Compound  Method  Remark  Result
individual Ti atom on the (100) surface of Ir  transition-state theory on r2SCAN+rVV10  this method missed its lab check on barriers  rate constant k_hop(25 °C) per path, easiest direction 1.8e-05 s⁻¹; rate constant k_hop(100 °C) per path, easiest direction 0.053 s⁻¹; rate constant k_hop(250 °C) per path, easiest direction 480 s⁻¹; rate constant k_hop(400 °C) per path, easiest direction 75000 s⁻¹
lone Mn atom adsorbed on Cu(100) with both in-plane lattice constants expanded by 1.5%  transition-state theory on r2SCAN+rVV10  not checked against measurements  rate constant k_hop(25 °C) per path, easiest direction 150000 s⁻¹; rate constant k_hop(100 °C) per path, easiest direction 4.4e+06 s⁻¹; rate constant k_hop(250 °C) per path, easiest direction 2.2e+08 s⁻¹; rate constant k_hop(400 °C) per path, easiest direction 1.9e+09 s⁻¹
individual Cr atom on the (0001) surface of Ti  transition-state theory on RPBE with PBEsol's prefactor  the same calculation in r2SCAN+rVV10 missed its lab check on barriers; the search for paths was incomplete; only a scale, as the barrier is under 3 kT  rate constant k_hop(25 °C) per path, easiest direction 1.4e+12 s⁻¹; rate constant k_hop(100 °C) per path, easiest direction 1.5e+12 s⁻¹; rate constant k_hop(250 °C) per path, easiest direction 1.6e+12 s⁻¹; rate constant k_hop(400 °C) per path, easiest direction 1.7e+12 s⁻¹
a single Zn adatom on Au(111)  transition-state theory on r2SCAN+rVV10  this method missed its lab check on barriers  rate constant k_hop(25 °C) per path, easiest direction 4.5e+10 s⁻¹; rate constant k_hop(100 °C) per path, easiest direction 9.7e+10 s⁻¹
individual Fe atom on the (0001) surface of Os  transition-state theory on PBEsol with r2SCAN+rVV10's prefactor  the same calculation in r2SCAN+rVV10 missed its lab check on barriers  rate constant k_hop(25 °C) per path, easiest direction 4.3e+06 s⁻¹; rate constant k_hop(100 °C) per path, easiest direction 6.4e+07 s⁻¹; rate constant k_hop(250 °C) per path, easiest direction 1.4e+09 s⁻¹; rate constant k_hop(400 °C) per path, easiest direction 7.7e+09 s⁻¹
individual Ti atom on the (100) surface of Pt  transition-state theory on PBEsol with r2SCAN+rVV10's prefactor  the same calculation in r2SCAN+rVV10 missed its lab check on barriers; the adatom is metastable, as it's lower once it enters or rearranges the surface  rate constant k_hop(25 °C) per path, easiest direction 2.4e-11 s⁻¹; rate constant k_hop(100 °C) per path, easiest direction 1.1e-06 s⁻¹; rate constant k_hop(250 °C) per path, easiest direction 0.23 s⁻¹; rate constant k_hop(400 °C) per path, easiest direction 200 s⁻¹